DFT results

crystal; space group; method; minimum Cr–N interatomic distance [Å]; minimum Li–N interatomic distance [Å]
Li5Cr2N5; P-1; DFT (r2SCAN); 1.66; 1.99